When ordered CuNiZn2Si0.5Ge0.5 (space group #10) is calculated with AM05 (remark: doubtful: it includes the strain energy of another functional's geometry), the energy of mixing from CuNiZn2Ge and CuNiZn2Si in the P2/m structure is -1.046 meV/atom.